DD-PBE0 on HSE06 geometries run on 4H-carborundum, V_Si center, 4H polytype, charge -1, spin 3/2, on the hexagonal site of Si, about C3v symmetry, nucleus: Si with 4 C at 1.84 to 1.90 Å, 1.84 Å from the atom with the most spin, mean of 3 alike finished: net spin on the atom (in its Voronoi cell) = 0.009 electrons
optB88-vdW//rev-vdW-DF2 run on CH2C(CH2)N on Si-terminated NiSi2(111) (remark: the same calculation in rev-vdW-DF2 missed its lab check) finished: formation energy (against CH4(g), NH3(g) and H2(g)) = 2.70 eV
r²SCAN-D4//PBE0-D3(BJ) run on gas-phase reaction GaMe(NMe2)2 → GaMe(NMe2) + NMe2 (remark: not checked against measurements) finished: bond dissociation enthalpy at 298 K = 284.0 kJ/mol
r²SCAN-D4//ωB97X-D3(BJ) run on gaseous CFBr2, name: dibromofluoromethyl radical finished: adiabatic ionization energy = 8.03 eV